Calculated properties

BEEF-vdW run on Zr₃Y₄O₁₂ [#2], Ta_Zr (site 2 of 2), 1 in 6 finished: total spin magnetic moment of the cell = 0.999 Bohr magnetons, maximum spin magnetic moment on a single atom = 0.548 Bohr magnetons
DFT-r2SCAN run on HfCa₂O₄ [#55], (100) slab, 14.2 Å film finished: conduction band minimum below the vacuum level = 2.99 eV
r2SCAN0 run on V₂Y₂O₇ [#12], S_O (site 3 of 3), 1 in 21 finished: calculated E_LUMO − E_HOMO = 2.338 eV, total spin magnetic moment of the cell = 6 Bohr magnetons, maximum spin magnetic moment on a single atom = 1.462 Bohr magnetons
r2SCAN+rVV10 run on Sn₂CaS₅ [#59], nanosheet, 3 layers finished: VBM depth below vacuum = 6.59 eV
r2SCAN+rVV10 run on AgSnCl3 [R-3] (remark: doubtful: it includes the strain energy of another functional's geometry) finished: enthalpy of formation = -0.92 eV/atom
r2SCAN+rVV10 run on MgVO3 [Cmcm], Fe substituting for V, 1 in 8 finished: calculated largest gap near EF = 0.885 eV, calculated E_LUMO − E_HOMO = 0.000 eV
DFT (LDA) run on ZnRh₃Nb₂ [#123], (110) slab, 8.1 Å film finished: calculated band gap = 0.00 eV
DFT-HSE06 run on TlNi3O6 [C2/m], (010) surface, 12.7 Å film finished: VBM depth below vacuum = 6.42 eV